Calculated properties

Within PBEsol on r²SCAN geometries, dissolved Ir in MoP (P-6m2, hexagonal) (chemical-potential range limited by precipitation of the pure elements or by vacancies forming spontaneously, without other compounds as competing phases) (remark: not checked against measurements) is found to have an activation energy for interstitial diffusion at equilibrium under Mo-rich conditions, referenced to the most stable site of 5.80 eV and an activation energy for interstitial diffusion at equilibrium under P-rich conditions, referenced to the most stable site of 7.32 eV.